Simulation summary

[r2SCAN+U] V2MoO5 (P2/c): calculated min. direct gap = 0.36 eV
[HSE06] ZrSn2O4 (P21/c): calculated min. direct gap = 2.59 eV, bandgap calculated with spin–orbit coupling (SOC) = 2.53 eV
[HSE06] Ba2Y2S5 (P21/m): calculated min. direct gap = 2.38 eV, calculated density = 4.10 g/cm³
[HSE06] SrCrSb (P4/nmm): calculated min. direct gap = 0.51 eV
[r2SCAN+U] Mn2GeO4 (I-4): calculated min. direct gap = 2.27 eV
[HSE06] AlRuO4 (I41md): calculated min. direct gap = 1.48 eV, calculated density = 5.48 g/cm³, signed distance to the hull of all other phases (positive above) = 41 meV per atom
[HSE06] LiB2C5N (Pnma): calculated min. direct gap = 1.03 eV
[HSE06] BaReO3 (C2/m): calculated min. direct gap = 1.75 eV, calculated density = 7.22 g/cm³, signed distance to the hull of all other phases (positive above) = -42 meV per atom
[HSE06] Cs4Pb8Sn (I4mm): calculated min. direct gap = 1.53 eV
[HSE06] SiS2 (P42/nmc): calculated min. direct gap = 3.09 eV
[r2SCAN+rVV10] HgZnAs4 (C2): calculated min. direct gap = 1.11 eV
[HSE06] Cs4Fe2Mo2O11 (P21/m): calculated min. direct gap = 4.25 eV